DFT-HSE06 run on Ba2SrReO6 [C2/m], V_Ba (q = 0), 30-atom supercell, referenced to the pure elements (remark: doubtful: it includes the strain energy of another functional's geometry) finished: E_f = 2.68 eV
HSE12s run on Co3Si, thin (100)-oriented layer, about 8 Å thick, with nickel in place of the outermost cobalt finished: density of states N(E) averaged over approximately EF ± 0.2 eV = 0.229 states/eV per atom, spin polarisation near the Fermi level = 43.76 %, largest atomic spin magnetic moment = 2.128 μB
HISS run on Ag4Zn5Al [P4/mmm], (110) slab, t_film = 3.9 Å finished: work function φ = 4.33 eV
r2SCAN+D3(BJ) run on ScSbSeTe2 [C2/m], two-dimensional (2D) nanosheet, 1-layer slab finished: E_f = -0.88 eV per atom
DFT-PBEsol run on Ba3FeN3 [P6_3/m], Cl_N, sublattice concentration 1/12 finished: density of states N(E) averaged over approximately EF ± 0.4 eV = 0.372 states/eV per atom, total magnetic moment per cell = 0.062 μB, largest atomic spin magnetic moment = 1.925 μB
DFT-PBEsol run on MnFe6Ge [P-6m2], neutral Ge-on-Fe antisite (site 2 of 2), 24-atom cell, from the pure elements (remark: doubtful) finished: E_f = 0.13 eV
r2SCAN+SOC run on Sc5Se4S [I4/m] finished: density of states N(E) averaged over approximately EF ± 0.4 eV = 0.488 states/eV per atom
DFT-r2SCAN run on Sr3In2P4 [Pnnm], (001) surface, 6.4 Å film finished: surface energy σ = 0.93 J m⁻²
DFT-r2SCAN run on TiS2 [I4_1/amd] finished: length of lattice vector a = 6.944 Å, c = 9.780 Å
BEEF-vdW run on V2MoIr [Fm-3m], W_V, sublattice concentration 1/16 finished: substitutional energy = 1.02 eV
SevenNet-0 (machine-learned potential) run on IrO3 [R-3c], V_Ir (q = 0), 32-site supercell, μ_O at the O-rich limit finished: E_f = 5.45 eV
DFT-HSE06 run on NiAu2, (001) film, about 13 Å thick finished: calculated band gap = 0.00 eV
DFT (LDA) run on palmierite-type Ba3Nb2O8 [R-3m], Lu_Ba (6-fold site), sublattice concentration 1/12 (remark: doubtful: it includes the strain energy of another functional's geometry) finished: substitutional energy = 1.52 eV
DFT-HSE06 run on Au4Ag3Bi [Pmma], Au_Ag (q = 0) (site 1 of 3), 32-atom supercell, referenced to the pure elements (remark: doubtful: it includes the strain energy of another functional's geometry) finished: E_f = 0.08 eV
DFT-PBEsol run on VCr7 [I4/mmm], (100) slab, t_film = 10.0 Å finished: work function φ = 4.86 eV
DFT-HSE06 run on Pb8S4SeTe3 [P-1], Pb_S (q = 0) (site 1 of 2), 32 atoms/cell finished: calculated energy gap between occupied and unoccupied states = 0.000 eV
DFT-PBEsol run on Mg2Au9Zn [P4/mmm], Hg_Au (site 1 of 4), sublattice concentration 1/18 finished: substitutional energy = 0.40 eV
DFT-r2SCAN run on MnSnSb2O8 [Cmmm], Mn_Sb (q = 0), 24-atom supercell, referenced to the pure elements (remark: not the ground state; doubtful) finished: E_f = -1.36 eV
PBEsol+DMFT run on Co16Al15W [Fm-3m] finished: maximum long-time d-shell magnetic moment in the paramagnetic phase = 0.249 μB, largest instantaneous d-electron local moment = 1.357 μB
TM run on MgY2Ni [P4/mmm], Al substituting for Ni, 12.5% Al finished: density of states N(E) averaged over approximately EF ± 0.4 eV = 0.778 states/eV per atom
DFT-PBEsol run on MgVRu2 [P4/mmm] finished: lowest optical-branch frequency at the BZ center (negative for an imaginary mode) = 60.47 1/cm
r2SCAN+rVV10 run on LaCo2AsN [Cmcm], (100) surface, 5.6 Å film finished: work function φ = 3.81 eV
DFT-r2SCAN run on Cu8P [I4/mmm], P_Cu (q = 0) (next to 10 Cu and 2 P), 27 atoms/cell finished: average outward relaxation of the first-neighbor shell around the defect = 0.023 Å, largest host-atom relaxation distance = 0.236 Å
DFT-PBEsol run on La2GaAl7 [P4mm] finished: length of lattice vector a = 4.267 Å, c = 11.25 Å